{"formula": "Ni2MnFe3(PO4)6", "sg": "R3", "xc": "DFT-HSE06", "sizes of the largest moments within atomic spheres (Fe) [μB]": 4.04, "sizes of the largest moments within atomic spheres (Mn) [μB]": 2.58, "sizes of the largest moments within atomic spheres (Ni) [μB]": 1.78}
{"formula": "KAg2F4", "sg": "C2/c", "xc": "DFT-HSE06", "sizes of the largest moments within atomic spheres (Ag) [μB]": 0.57, "sizes of the largest moments within atomic spheres (F) [μB]": 0.10}